Computed values

Within r2SCAN+rVV10, ZB indium monophosphide is found to have a G of 34 GPa and a Young modulus of 88 GPa. When it is measured, the shear modulus is 33 GPa and the Young's modulus is 86 GPa.

Within DFT-r2SCAN, NaCdVO4 (space group Cmcm) is found to have a G of 36 GPa and a Young modulus of 95 GPa.

Within r2SCAN+U+rVV10, the manganese tin iodide MnSn2I6 (space group C2/m) is found to have a G of 11 GPa and a Young modulus of 27 GPa.

Within r2SCAN+U+rVV10, KGdCuO3 (space group P21/m) is found to have a G of 37 GPa and a Young modulus of 98 GPa.

the lithium technetium fluoride Li2TcF6 (space group P42/mnm) was studied in r2SCAN+rVV10, where its G equals 29 GPa and its Young modulus equals 74 GPa.

Y4RuCd (space group F-43m) was studied in DFT-r2SCAN, where its G equals 26 GPa and its Young modulus equals 68 GPa.

Within DFT-r2SCAN, the palladium telluride Pd3Te2 (space group Cmcm) is found to have a G of 27 GPa and a Young modulus of 76 GPa.

the cesium tantalum nickel selenide Cs2TaNiSe4 (space group C2/c) was studied in r2SCAN+rVV10, where its G equals 7 GPa and its Young modulus equals 19 GPa.

hafnium carbodiimide (Hf(CN2)2) (space group Pbcn) was studied in DFT-r2SCAN, where its G equals 20 GPa and its Young modulus equals 54 GPa.

the gadolinium lutetium bismuth oxide Gd15LuBi16O48 (space group R3) was studied in DFT-r2SCAN, where its G equals 37 GPa and its Young modulus equals 95 GPa.

Sc3Zr2In3 intermetallic (space group P63/mcm) was studied in DFT-r2SCAN, where its G equals 40 GPa and its Young modulus equals 102 GPa.

Within DFT-r2SCAN, aluminium iodate (Al(IO3)3) (space group P63) is found to have a G of 24 GPa and a Young modulus of 61 GPa.

Ta4CN (space group C2/m) was studied in DFT-r2SCAN, where its G equals 139 GPa and its Young modulus equals 358 GPa.

Within r2SCAN+rVV10, Ag2HgSnTe2S2 (space group C2) is found to have a G of 13 GPa and a Young modulus of 35 GPa.

Mn2ZnGa intermetallic (space group P4/mmm) was studied in DFT-r2SCAN, where its G equals 57 GPa and its Young modulus equals 141 GPa.

hexagonal nickel sulphide was studied in DFT-r2SCAN, where its G equals 51 GPa and its Young modulus equals 133 GPa.